Calculated properties

tetragonal AlAgTe2 (211) surface in I-42d, No. 122 by r²SCAN+rVV10 -> γ_surf 0.54 J m⁻²